Simulation summary

Calculations on ZrSiC2 (P63mc) with GGA-PBE yield a harmonic average of the effective mass of holes over crystal directions of 0.213 m_e.
Calculations on NaLiGe2Ta2O10 (C2) with GGA-PBEsol yield a harmonic average of the effective mass of holes over crystal directions of 4.393 m_e.
With PBE+D3, we obtain for LiGaAsI (R3m) a harmonic average of the effective mass of holes over crystal directions of 0.156 m_e.
With r²SCAN+rVV10, we obtain for a sheet of CdCl2 (P-4m2) (3 layers) a harmonic average of the effective mass of holes over crystal directions of 1.226 m_e.
With GGA-PBE, we obtain for GeSnSiN4 (Cm) (remark: doubtful) a harmonic average of the effective mass of holes over crystal directions of 0.974 m_e.
With PBE+D3(BJ), we obtain for a two-dimensional structure of ordered InSe0.5S0.5 (Cm) (2 ML) a harmonic average of the effective mass of holes over crystal directions of 2.543 m_e.
Calculations on LaBiAl2O6 (I-42m) with GGA-PBE (remark: doubtful) yield a harmonic average of the effective mass of holes over crystal directions of 1.380 m_e.
With PW91, we obtain for ScAlIn2O6 (R3) (remark: doubtful) a harmonic average of the effective mass of holes over crystal directions of 2.559 m_e.